Simulation summary

orthorhombic disodium chromate (Na₂CrO₄) (Cmcm, no. 63) by r2SCAN with the gap of HSE06, with independent particles => optical constant k of the film at 193 nm 0.78, n (film, λ = 193 nm) 2.17
monoclinic HgBiAs (Cm, no. 8) by r2SCAN, with independent particles => optical constant k of the film at 193 nm 1.66, n (film, λ = 193 nm) 0.73
hexagonal LaPtIn (P6̄2m, no. 189) by r2SCAN, with independent particles => optical constant k of the film at 193 nm 1.97, n (film, λ = 193 nm) 1.05, thickness for OD 3 at 193 nm 57 nm
tetradymite (Bi2Te2S) (R-3m) by r2SCAN+rVV10 with the gap of HSE06, with independent particles => optical constant k of the film at 193 nm 1.32, n (film, λ = 193 nm) 0.73
trigonal Bi₄InSe₇ (P3̄m1, no. 164) by r2SCAN+rVV10, with independent particles => optical constant k of the film at 193 nm 1.45, n (film, λ = 193 nm) 0.90
orthorhombic V₁₂AuGa₃ (Pmmm, no. 47) by r2SCAN, with independent particles => optical constant k of the film at 193 nm 2.06, n (film, λ = 193 nm) 1.49
orthorhombic VMnP (Pnma, no. 62) by r2SCAN, with independent particles => optical constant k of the film at 193 nm 2.18, n (film, λ = 193 nm) 2.04
rhombohedral Y₃RhO₆ (R3̄, no. 148) by r2SCAN with the gap of HSE06, with independent particles => optical constant k of the film at 193 nm 1.04, n (film, λ = 193 nm) 2.74
cubic Sc₁₂Co₆Al (Im3̄, no. 204) by r2SCAN, with independent particles => optical constant k of the film at 193 nm 1.88, n (film, λ = 193 nm) 1.01
monoclinic KPrSiSe₄ (P2₁, no. 4) by r2SCAN with the gap of HSE06, with independent particles => optical constant k of the film at 193 nm 1.60, n (film, λ = 193 nm) 2.47
orthorhombic CaOsO₃ (Pnma, no. 62) by r2SCAN, with independent particles => optical constant k of the film at 193 nm 0.96, n (film, λ = 193 nm) 2.20, thickness for OD 3 at 193 nm 109 nm
orthorhombic MgIr₃ (Imm2, no. 44) by r2SCAN, with independent particles => optical constant k of the film at 193 nm 1.63, n (film, λ = 193 nm) 1.36, thickness for OD 3 at 193 nm 67 nm
cubic Au₃Pb (Pm3̄m, no. 221) by r2SCAN, with independent particles => optical constant k of the film at 193 nm 1.73, n (film, λ = 193 nm) 1.13
tetragonal Mn₂Pd₃ (I4/mmm, no. 139) by r2SCAN, with independent particles => optical constant k of the film at 193 nm 1.75, n (film, λ = 193 nm) 1.07, thickness for OD 3 at 193 nm 64 nm
trigonal Sn₃Te₂Se (P3̄m1, no. 164) by r2SCAN+rVV10, with independent particles => optical constant k of the film at 193 nm 1.60, n (film, λ = 193 nm) 1.30
cubic Ca₈Ni (Fm3̄m, no. 225) by r2SCAN, with independent particles => optical constant k of the film at 193 nm 1.18, n (film, λ = 193 nm) 0.74
Dy2CoGa6 (Fm-3m) by r2SCAN, with independent particles => optical constant k of the film at 193 nm 2.61, n (film, λ = 193 nm) 1.20
hexagonal Zr₂InN (P6₃/mmc, no. 194) by r2SCAN, with independent particles => optical constant k of the film at 193 nm 2.19, n (film, λ = 193 nm) 1.86
hexagonal UIrAl (P6̄2m, no. 189) by r2SCAN, with independent particles => optical constant k of the film at 193 nm 2.36, n (film, λ = 193 nm) 1.78
monoclinic Tb₃As₂S (C2/m, no. 12) by r2SCAN+rVV10, with independent particles => optical constant k of the film at 193 nm 1.98, n (film, λ = 193 nm) 2.09
LiBi (Fm-3m) by r2SCAN+rVV10, with independent particles => optical constant k of the film at 193 nm 1.74, n (film, λ = 193 nm) 0.99
TiO (P-62m) by r2SCAN, with independent particles => optical constant k of the film at 193 nm 0.38, n (film, λ = 193 nm) 2.10
Heusler Co₂FeGe by r2SCAN, with independent particles => optical constant k of the film at 193 nm 2.04, n (film, λ = 193 nm) 2.20, thickness for OD 3 at 193 nm 51 nm
GdScO3 (Pnma) by r2SCAN+rVV10 with the gap of HSE06, with independent particles => optical constant k of the film at 193 nm 0.15, n (film, λ = 193 nm) 2.80